First-principles data

When VAl3 (vanadium trialuminide) (I4/mmm) (D022 structure, shear on the (010) plane in the [100] direction, remaining stresses relaxed to zero) is calculated with r2SCAN, the minimum V–Al distance at maximum stress among atoms that are neighbors in the unstrained crystal is 2.46 Å, the length of the longest original V–Al bond at the stress maximum is 3.08 Å, the min. Al-Al distance at max. stress (neighbors defined at zero strain) is 2.46 Å and the max. Al-Al interatomic distance at max. stress (zero-strain neighbor list) is 3.08 Å.